monoclinic MoTaO4 in P21/c, monoclinic / GGA-PBEsol / mean bond length between the Mo site and its 6 nearest neighbours 2.024 Å
rhombohedral NiCo4Si10 in R-3m, rhombohedral / r²SCAN / a 3.761 Å / c 46.10 Å / ρ 5.074 g/cm^3 / average nearest-neighbor distance ⟨dNN⟩ 2.286 Å / distance from nickel to the closest atom in its first coordination shell 2.316 Å / distance from Ni to its farthest first-shell neighbor 2.358 Å